Simulation summary

ZrGaSe (space group P4/nmm)
functional: r2SCAN+rVV10
D(E) averaged from about 0.2 eV below to about 0.2 eV above E_F: 0.470 states/eV per atom

In2Au4AsBi (space group Fmmm, no. 69), lattice parameters set to In2Au4SbBi values
functional: GGA-PBEsol
remark: doubtful
D(E) averaged from about 0.2 eV below to about 0.2 eV above E_F: 0.484 states/eV per atom